Simulation summary

| crystal | space group | functional | result |
|---|---|---|---|
| NaLaMgWO6 | C2/m | DFT (r2SCAN) | E_form -2.91 eV per atom |
| Gd2W4O15 | P-1 | derived from displacements and Berry phases for the dielectric response (r²SCAN+U+rVV10) | wavenumber of the lowest infrared-active vibration 79 1/cm |
| NiAsO3 | P-31m | DFT (r2SCAN) | magnetic moment 0.00 Bohr magnetons per atom |
| KZrF5 | P2_1/c | PBE0 | high-frequency dielectric constant ε_∞ 1.97; lowest zone-centre optical mode frequency 34 1/cm; highest optical phonon frequency for q → 0 including the nonanalytic term 616 1/cm |
| Sr2P | Fd-3m | DFT (r2SCAN) | modulus of rigidity 11 GPa; Young's modulus 28 GPa |
| MgCdSeS | P3m1 | strained cells' levels (r²SCAN, without spin-orbit coupling) | hole deformation potential Ξ_h 2.1 eV |
| Nb2Ru3Cd | P4/mmm | linear response in r²SCAN | electron-phonon mass enhancement parameter λ at the r2SCAN level, after any spin-orbit coupling correction 0.18 |
| Hf2(CN2)N2 | P-3m1 | DFT (r2SCAN) | r2SCAN-calculated ε_inf 5.95 |